Calculated properties

Task: estimate the r2SCAN meta-GGA result for the 13 non-hydroxyl O atoms (those within 4 Å of the defect) at interstitial H (charge -1; as a hydroxyl; nearest metals Ga at 2.3 Å, Zn at 2.5 Å, Zn at 2.6 Å, In at 3.0 Å and Zn at 3.1 Å) in amorphous InGaZnO4 (cooled at 3 K/ps) (remark: not checked against measurements; a learned potential made the glass; it may ionize in a larger cell; metals trap two of the electrons, and in HSE06 such forms are almost never as stable as charge +1; without the cell's charged background, about 0.2 eV higher per unit of positive charge).
Answer: mean initial-state ΔEB(O 1s) relative to the same atoms with no defect -0.02 eV